Calculated properties

formula  system  method  remark  ΔRA relative to the clean boundary [fΩ m²]  areal resistance [fΩ m²]  average probability of electron reflection [%]  G/A (Landauer) [×10¹⁵ S/m²]
B at the Σ5 (210)[001] symmetric tilt grain boundary in fcc Ir  interstitial, 3.03 solute atoms per nm²  LAK + Landauer transport  the same calculation in r2SCAN missed its lab check on pure metals' clean boundaries; may not be converged  0.010  0.495  50.0  1.010
F impurity in a Σ3(110) twist boundary of BCC Mo  interstitial site, solute coverage 1.19 atoms/nm²  PBEsol + Landauer transport  the same calculation in r2SCAN missed its lab check on pure metals' clean boundaries; may not be converged  0.118  0.859  50.7  0.5899